crystal, case, theory, remark, "log₁₀ of the net reaction rate per surface site (s⁻¹) at 250 °C, side reactions ignored", "log₁₀ of the net reaction rate per surface site (s⁻¹) at 400 °C, side reactions ignored", "log₁₀ of the net reaction rate per surface site (s⁻¹) at 550 °C, side reactions ignored"
a-Si3N4 surface bearing 4.3 NH2 groups and 4.3 NH groups per nm², "reaction N-H* + MoO2Cl2 → N-MoO2Cl* + HCl at a full inhibitor layer of HCOOH (bound by HCOOH + NH2* → CHO2* + NH3; 4.3 per nm²), less one molecule per cell,, in-plane cell area 1.16 nm², pressure of the gas 10 Pa", transition-state theory on rev-vdW-DF2//r2SCAN+rVV10, not checked against measurements; its edge-sharing tetrahedra may be unusually reactive; one patch of a glass that a learned potential made; the slab has a lower form; with estimated vibrations, -1.7, -1.3, -1.0
amorphous Al2O3 with 7.2 OH per 100 Å² of surface, "reaction [C5H9O2]* + MoO2Cl2 → Cl* + [C5H9O2]MoO2Cl* at a full inhibitor layer of pivalic acid (bound by tBuCOOH + OH* → C5H9O2* + H2O; 3.6 per nm²), in-plane cell area 1.11 nm², pressure of the gas 10 Pa", transition-state theory on optB88-vdW//r2SCAN+rVV10, "not checked against measurements; a higher saddle may lie on the way; an unconfirmed saddle; one patch of a glass that a learned potential made; the product can fall back, so it assumes a further step that takes 1 s; the slab has a lower form; with estimated vibrations", -21.2, -19.5, -18.3